First-principles data

Formula & Symmetry & System & Theory & Remark & Result \\
\hline
amorphous Ga-Zn oxide (Ga:Zn = 1:5) & - & H atom (neighbours Zn at 1.69 Å (which has 3 O), Zn at 1.74 Å (3 O); nearest O at 2.42 and 2.66 Å) at an O vacancy holding one H (charge -1; as H on metal; the missing O was bonded to 1 Ga and 3 Zn; nearest metals Ga at 1.6 Å, Zn at 1.7 Å, Zn at 2.1 Å, Zn at 2.2 Å and Zn at 3.0 Å) & LAK on r2SCAN geometries & such values missed their lab check, which had only other elements; a learned potential made the glass; it may ionize in a larger cell; metals trap two of the electrons, and in HSE06 such forms are almost never as stable as charge +1 & quadrupole coupling C_Q of ²H 0.052 MHz; field-gradient asymmetry η 0.23 \\
V_As close to the interface of Al$_2$O$_3$ and As-terminated In$_{0.5}$Ga$_{0.5}$As(001) & - & 1.1 Å deep in In$_{0.5}$Ga$_{0.5}$As, interface 1, top As-terminated In$_{0.5}$Ga$_{0.5}$As(001)/Al$_2$O$_3$ interface & HISS & one site in one model; a metastable level in HSE06; the same calculation in HSE06 missed its lab check & transition level above valence band of In0.5Ga0.5As (+3/+2) 0.67 eV; transition level above valence band of In0.5Ga0.5As (+2/+1) 0.11 eV \\
ZnSe:Li (F-43m, N_Li = 3.4×10²⁰ cm⁻³, 1.56% of Zn sites) & - & periodic charge-neutral doping, pristine r2SCAN lattice constants, SOC not included & TASK on r2SCAN geometries & not checked against measurements & shift of the valence band edge on doping (aligned at the host's cores) 0.031 eV; spectral weight kept by the valence band edge 97 %; share of the valence band edge on Li 0.2 %; shift of the conduction band edge on doping (aligned at the host's cores) 0.043 eV; spectral weight kept by the conduction band edge 98 %; share of the conduction band edge on Li 0.1 % \\
HfZrO$_4$ & Pc & defect pair of a substitutional Sc impurity at the Hf site and a substitutional Y impurity at the Zr site, polar orthorhombic phase, Hf and Zr in alternate (001) planes, charge 0, atom: O with 1 O at 1.49 Å, 1 Zr at 2.06 Å and 1 Sc at 2.17 Å, 2.2 Å from the defect & r2SCAN & - & Bader charge of O (ground state) -0.69 e \\
hydroxyl-covered monoclinic ZrO$_2$(-111) with a bridging OH density of 4.5 × 10¹⁴ cm⁻² & - & surface Zr atom (bonded to 6 O, and to C of the adsorbate; 1.8 Å below the adsorbate-free surface's top heavy atom) beside reacted CF2 (split into CHFO (with OH from the slab, on Zr) and F (on Zr)), adsorbed at a surface density of 0.75 × 10¹⁴ per cm² & r2SCAN+rVV10 & other products may be lower & shortest bond length Zr-O 2.08 Å; longest bond length Zr-O 2.22 Å; bond length Zr-C (to the adsorbate) 2.49 Å \\
wurtzite AlN & - & defect pair of a substitutional Be impurity at the Al site and a substitutional Mg impurity at the Al site, lowest-energy structure taken separately for each charge & HSE06 & the pair may not be bound; its two charges lie on unlike sites or axes; not checked against measurements & transition level above the valence band top at a hydrostatic volume change of -1.5% (-1/-2) 1.657 eV; transition level above the valence band top at a hydrostatic volume change of +1.5% (-1/-2) 1.634 eV; transition level above the valence band top at -2% biaxial strain in the (001) plane (-1/-2) 1.802 eV; transition level above the valence band top at +2% biaxial strain in the (001) plane (-1/-2) 1.465 eV; transition level above the valence band top at -1% strain under uniaxial stress along [100] in the most favourable orientation (-1/-2) 1.679 eV; transition level above the valence band top at +1% strain under uniaxial stress along [100] in the most favourable orientation (-1/-2) 1.611 eV \\
ferroelectric orthorhombic HfO$_2$ & - & substitutional In impurity at the Hf site, charge state +1, total spin 1, approximate point group C1 & r2SCAN on HSE06 geometries & a lower, rearranged state exists; the electron may be partly the host's own & net spin on all the Hf atoms -0.07 electrons; net spin on all the In atoms 0.00 electrons; net spin on all the O atoms 2.08 electrons \\
gas-phase reaction CH2CCHCHCHCCH → CHCCHCHCHCCH + H & - & - & a collision-limit estimate on ωB97M(2)//PBE0-D3(BJ) with Lindemann falloff & not checked against measurements & log10 of an upper bound on the rate constant in s⁻¹ (300 °C, in 100 Pa of N2) -14.4 \\
GeSe$_2$ in non-crystalline form & - & reaction Ge-Se + HBr → Ge-Br + H-Se of one molecule with one Ge-Se bond, before the molecule arrives, at one 2.39 Å bond selected for its low-energy transition state, attacked Ge coordinated to 4 Se, leaving Se to 2 Ge at 103° to that bond & r2SCAN+rVV10 & a learned potential made the glass & Bader charge of the attacked Ge 0.95 e; Bader charge of the leaving Se -0.50 e \\
HCOOH* dissociating to HCO* + OH* on Mo(110) carrying 2.3 preadsorbed (EtCp) per square nanometre & - & simulation cell of 1.75 nm² in the surface plane & RPBE//rev-vdW-DF2 & any barrier to entering the layer is left out & energy of the transition state relative to the gas-phase reactant 0.57 eV \\
free-standing slab model of the anatase (I41/amd) TiO$_2$ (101) surface containing 6 cation layers & - & 2×1 cell, bare faces, 2 yttrium in place of titanium and 1 oxygen vacancy per 39 Å² cell, dopants in the first cation layer from the surface & r2SCAN+rVV10 & not checked against measurements & mean change on doping in the bond vectors of cation layer 1 (counted from the face near the dopants) 0.86 Å; mean change on doping in the bond vectors of cation layer 2 (counted from the face near the dopants) 0.16 Å; mean change on doping in the bond vectors of cation layer 3 (counted from the face near the dopants) 0.06 Å; mean change on doping in the bond vectors of cation layer 4 (counted from the face near the dopants) 0.03 Å; mean change on doping in the bond vectors of cation layer 5 (counted from the face near the dopants) 0.01 Å; mean change on doping in the bond vectors of cation layer 6 (counted from the face near the dopants) 0.01 Å \\
GaAs(110), with one OH on each top Ga and one H on each top As & - & reaction O-H* + SiH3(NiPr2) → O-SiH3* + HNiPr2 (first ligand exchange), 1.35 nm² cell & transition-state theory on ωB97M-V//r2SCAN+rVV10 & r2SCAN+rVV10 missed its lab check on barriers & log10 of the rate constant of crossing the barrier in s⁻¹ (from the adsorbed state, 100 °C) 2.5; log10 of the rate constant of crossing the barrier in s⁻¹ (from the adsorbed state, 200 °C) 4.6; log10 of the rate constant of crossing the barrier in s⁻¹ (from the adsorbed state, 300 °C) 6.0; log10 of the rate constant of crossing the barrier in s⁻¹ (from the adsorbed state, 400 °C) 7.0 \\
α-cristobalite SiO2(101) with 4.9 single silanols per nm² & - & reaction O-H* + SiMe2(OMe)2 → O-SiMe2(OMe)* + MeOH (first ligand exchange), 1.63 nm² cell & transition-state theory on r2SCAN+rVV10 & this method missed its lab check on barriers; a higher saddle may lie on the way & log10 of the rate constant of crossing the barrier in s⁻¹ (from the adsorbed state, 100 °C) -2.0; log10 of the rate constant of crossing the barrier in s⁻¹ (from the adsorbed state, 200 °C) 1.0; log10 of the rate constant of crossing the barrier in s⁻¹ (from the adsorbed state, 300 °C) 2.9; log10 of the rate constant of crossing the barrier in s⁻¹ (from the adsorbed state, 400 °C) 4.3 \\
amorphous InGaZnO$_4$ surface with OH at an areal density of 6.9 nm⁻² & - & surface O atom (bonded to Ga and In, and to Hf of the adsorbate; 0.4 Å below the adsorbate-free surface's top heavy atom) beside the adsorbed product of the step O-H* + O-Hf(NEtMe)3* → (O)2Hf(NEtMe)2* + HNEtMe (earlier: Hf(NEtMe)4 binds at O-H and loses NEtMe as HNEtMe), adsorbed at a surface density of 0.86 × 10¹⁴ per cm² & r2SCAN+rVV10 & one small patch, and a learned potential made the glass; the surface is metastable, as it has a lower form; the product may have lower forms & bond length O-Ga 1.92 Å; bond length O-In 2.10 Å; bond length O-Hf (to the adsorbate) 2.06 Å \\
AlI2 adsorbed on Al-terminated Ni2Al3(10-11) & - & - & rev-vdW-DF2 & this method missed its lab check; some starts fell apart, so it may be short-lived & formation energy (against Al(s), HI(g) and H2(g)) -3.50 eV \\
BF(a) + H(a) → HF(a) + B(a) on Ir(100) & - & - & harmonic transition-state theory on rev-vdW-DF2 & this method missed its lab check on barriers & log10 of the forward rate constant in s⁻¹ (200 °C, per site at unit coverages) -7.6; log10 of the forward rate constant in s⁻¹ (300 °C, per site at unit coverages) -4.0; log10 of the forward rate constant in s⁻¹ (400 °C, per site at unit coverages) -1.5; log10 of the backward rate constant in s⁻¹ (300 °C, per site at unit coverages) 8.7 \\
Ti2CN & I41/amd & Pd migration by the vacancy mechanism, an ordered alloy, on Ti's site, paired with a vacancy of Ti & r2SCAN & - & Bader charge of Pd (in the lowest state) 0.43 e; magnetic moment of Pd (in the lowest state) 0 μB; relaxation volume (in the lowest state) 1.4 Å³; shortest Pd-C distance (in the lowest state) 2.08 Å; shortest Pd-N distance (in the lowest state) 2.33 Å \\
[Pt(C$_2$H$_3$O$_2$)$_2$(H$_2$O)$_2$] species in an aqueous medium & - & square planar, singlet, ligand bound by 2 carboxyl O; ligand, in any protonation state: acetate & ωB97M-V/SMD//B3LYP-D4 with no outer waters & - & Wiberg bond order from Pt to the ligand's carboxyl O 0.42; Wiberg bond order from Pt to water 0.36 \\
Si$_{0.5}$Ge$_{0.5}$(100) with every Si–Ge dimer saturated by OH (on Si) and H (on Ge), adjacent dimers in a row oppositely oriented & - & N atom (in N2, which has no bond to the surface; bonded to N; accepting an H bond from O; one of 2 alike) of reacted N2O (split into N2 (with no bond to the surface) and O (on Si)), adsorbed at a surface density of 0.82 × 10¹⁴ per cm² & HSE06 ΔSCF on r2SCAN+rVV10 geometries & not checked against measurements; one random arrangement of the alloy; other products may be lower; less sure, as electrons probably drifted into a level that the hole pulls down; a charge-transfer final state, so the main line may lie higher & core-level N 1s binding-energy shift (relative to N bonded to N in gaseous N2O) -2.59 eV \\
a regular Si-O bond near the interface of SiO2 on Si0.5Ge0.5(001) strained to Si & - & 0.6 Å into the Si0.5Ge0.5 from interface 1, total charge 0, reaction: Si-O + NH3 → Si-NH2 + H-O & RPBE + transition-state theory with a kT/h prefactor & one path at one site in one model; the bonds that change differ from those named; more than one step, with one saddle converged; not checked against measurements & log10 of the zero-point-corrected forward rate per second (at 125 °C) -6.6; log10 of the zero-point-corrected forward rate per second (at 400 °C) 1.6 \\
crystalline MgO & Fm-3m & etch reaction MgO(s) + 2 HCl(g) + 2 N2H4(g) → MgCl2(N2H4)2(g) + H2O(g) & r2SCAN+rVV10 & - & overall reaction energy per atom removed -1.27 eV \\
Bi at the coincidence interface of Mo(001) with TiN(001) & - & substituting on the most compressed Mo site, one solute atom per 0.79 nm², matched at 8:9 surface cells, rotated by 45°, TiN strained by -0.7% and -0.7% & r2SCAN & not checked against measurements; an idealized interface, with no sites tried inside the TiN & segregation energy from a substitutional site in bulk Mo (negative if bound) -0.14 eV \\
amorphous indium gallium oxide with an atomic In:Ga ratio of 2:1 & - & O atom (bonded to 2 In and 1 Ga; 2.71 Å from the defect) at an O vacancy (charge 0; the missing O was bonded to 4 In; nearest metals In at 1.7 Å, In at 1.9 Å, In at 2.3 Å, In at 2.4 Å and Ga at 3.5 Å) & r2SCAN & not checked against measurements; a learned potential made the glass; it may ionize in a larger cell; with the core hole its sign may differ & initial-state O 1s binding-energy shift (relative to its element's mean in the defect-free film) -0.37 eV; initial-state O 1s binding-energy shift (relative to the same atom without the defect) 0.12 eV \\
the reaction Ti(N(CH3)2)3(Cp)* → Ti(CH3NCH2)(N(CH3)2)2(Cp)* + H* on Si-terminated C54-TiSi2(111) precovered with 4.4 I per nm² & - & 1.82 nm² cell & harmonic transition-state theory on rev-vdW-DF2 & this method missed its lab check on clean surfaces' barriers; may be too fast, as any rise to the separated fragments isn't counted & log10 of the forward rate constant in s⁻¹ (200 °C) 5.0; log10 of the forward rate constant in s⁻¹ (300 °C) 6.1; log10 of the forward rate constant in s⁻¹ (400 °C) 6.8; log10 of the reaction probability per collision from the gas (300 °C, if the layer doesn't block it) -7.5 \\
reaction Ru(Me-amd)2(CO)2* → Ru(Me-amd)2(CO)* + CO* on Ru(0001) precovered with 13.2 Al per nm² & - & 1.59 nm² cell, Me-amd: N,N'-dimethylacetamidinate & RPBE//rev-vdW-DF2 & the surface itself rearranges; the search may have missed a lower arrangement of the layer; the reactant is unbound in this method, so this means little & activation barrier from the adsorbed reactant 2.65 eV \\
reaction RhO(Cp)* → Rh(Cp)* + O* on Rh(100) & - & - & optB88-vdW//rev-vdW-DF2 & the same calculation in rev-vdW-DF2 missed its lab check; a bond is so stretched that an adsorbate may be little more than its pieces; the barrier may be far too high, as the path may not begin at the reactant's lowest pose & activation barrier from the adsorbed reactant 0.70 eV \\
Si-terminated MnP-type RhSi(011) (axes b < a < c) precovered with 17.7 F per nm² with adsorbed atomic H & - & simulation cell of 1.58 nm² in the surface plane & rev-vdW-DF2 & the surface itself rearranges; the layer rearranges into a lower form than its reference; an adsorbed state may be short-lived; the layer has a lower arrangement that the search missed; may include a further rebuilding of the surface & shortest bond from adsorbate H to surface Rh 1.58 Å \\
Bi3SbTe6 & R-3m & interstitial C, an ordered alloy & DD-RSH-CAM & a lower state may be missing; a charge may not be stable; a further charge may be stable; this method missed its lab check & highest stable charge 4 e \\
the gas-phase reaction CoCp2 + SiF(OSiH3)3 → CoCpF + Si(OSiH3)3(cyclo[CHCHCHCHCH]) & - & second reactant: a molecular model of a fluoride; surface modeled: silica & ωB97X-D3(BJ) & - & Co-C distance (reacting bond in the first reactant) 2.08 Å; Co-C Mayer bond order (reacting bond in the first reactant) 2.18; Hirshfeld charge on the Co in the first reactant 0.12 e; Si-F distance (reacting bond in the second reactant) 1.58 Å; Si-F Mayer bond order (reacting bond in the second reactant) 1.22; Hirshfeld charge on the Si at the reaction site in the second reactant 0.63 e \\
amorphous InGaZnO_x (In/Ga/Zn molar ratio 2/1/3) & - & O atom (bonded to 2 In, 1 Ga and 1 Zn; 3.93 Å from the defect) at interstitial H (charge +1; as a hydroxyl; nearest metals Zn at 2.4 Å, Zn at 2.4 Å, In at 2.5 Å, In at 2.6 Å and In at 2.7 Å) & LAK on r2SCAN geometries & such values missed their lab check; a learned potential made the glass & quadrupole coupling C_Q of ¹⁷O -2.18 MHz \\
hydroxylated h-La$_2$O$_3$(0001) with 10.0 OH nm⁻² & - & O atom (bonded to C, and to 2 La of the surface) of intact adsorbed acetic acid, adsorbed at a surface density of 0.83 × 10¹⁴ per cm² & PBEsol ΔSCF on r2SCAN+rVV10 geometries & its lab check passed, but had no case like this; one of several forms of this termination; the surface is metastable, as it has a lower form; the substrate's O line converged slowly; at best metastable, as a reacted form is lower; a bond of the surface opens; a little less sure, as it converged slowly & core-level O 1s binding-energy shift (relative to the substrate's own line) 2.02 eV \\
amorphous InGaZnO_x (In/Ga/Zn molar ratio 4/1/1) & - & 102 O atoms, non-defective cell, melt-quench realization 7 & r2SCAN & not checked against measurements; a learned potential made the glass & mean initial-state O 1s binding-energy shift (of the 21 bonded to 4 In, relative to the mean of all) 0.05 eV; mean initial-state O 1s binding-energy shift (of the 7 bonded to 1 In, 1 Ga and 1 Zn, relative to the mean of all) 0.03 eV \\